Simulation summary

crystal & space group & case & functional & result \\
\hline
AgSn2As3 & Cc & - & r2SCAN+rVV10 & density 5.75 g/cm³; energy above competing phases 39 meV/atom; cohesive energy 3.22 eV/atom; states at Fermi level 0.01 per eV per atom \\
Ti2Ni-type Hf2Rh & - & - & PBEsol+DMFT at 600 K with a fixed double counting & magnetic ions' share of the states at the poorer edge of the gap by DMFT, taken as 0 if there is no gap or a wide band sets it 0.00 % \\
Y2GaAs & Cmcm & - & PBEsol & bulk modulus 75 GPa \\
La5Ag3 & P4/mmm & (104) surface & r2SCAN & work function 3.01 eV \\
Mn3Al2B2 & Cmmm & - & PBEsol+DMFT at 600 K with a fixed double counting, paramagnetic & paramagnet's gap by DMFT 0.0 eV; largest instantaneous local moment along one axis by DMFT 2.70 μB; paramagnet's largest lasting local moment along one axis by DMFT 2.20 μB \\
Th2Zn17-type Sm2Fe15Al2 & - & - & r2SCAN & bulk modulus 120 GPa \\
CuAlTeS & Cc & - & r2SCAN & density 4.62 g/cm³; energy above competing phases 45 meV/atom; cohesive energy 3.83 eV/atom \\
Sc3RhAl3Si2 & P-62m & (11-21)-oriented surface & r2SCAN & surface energy 1.60 J/m² \\
Ti6ZnSn & Pm-3 & - & r2SCAN & shear modulus 62 GPa; Young's modulus 157 GPa \\
Ca6NbO8 & Fm-3m & - & r2SCAN & density 3.58 g/cm³; energy above competing phases 53 meV/atom; cohesive energy 5.92 eV/atom \\
Na2AuBi2 & C2/m & - & r2SCAN & net magnetic moment 0.00 μB per atom \\
FeB2 & Pnma & - & r2SCAN & formation energy -0.14 eV per atom \\